DFT results

Calculations on CrTiNbO₆ (chromium titanium niobium oxide) in P3 with r2SCAN meta-GGA yield a bulk modulus of 193 GPa.